a-InGaZnO4, O atom (neighbours Zn at 1.86 Å (which has 3 O), In at 2.04 Å (5 O), In at 2.10 Å (5 O); 3.3 Å from the defect) at an O vacancy (charge +2; the missing O was bonded to 2 In and 1 Ga; nearest metals In at 2.3 Å, Ga at 2.9 Å, In at 3.0 Å, Ga at 3.7 Å and Ga at 3.8 Å) / r2SCAN (remark: such values missed their lab check; a learned potential made the glass) / ¹⁷O QCC (C_Q): 4.53 MHz / EFG asymmetry parameter η: 0.06